First-principles data

With HSE12, we obtain for a (100)-oriented monoclinic InSc$_2$Y$_3$N$_6$ surface in C2/m, #12 (15.0 Å thick) (remark: doubtful: it includes the strain energy of another functional's geometry) a surface energy γ of 2.61 J m⁻².